Simulation summary

Compound, Case, Theory, Remark, ¹⁷O C_Q [MHz]
amorphous In-Ga-Zn oxide (In:Ga:Zn = 4:2:3), "O atom (bonded to 2 In and 1 Zn at 1.89 to 2.05 Å) (the lower in coupling of 2 such), defect-free, quenched sample 3", LAK on r²SCAN geometries, such values missed their lab check; a learned potential made the glass, -4.97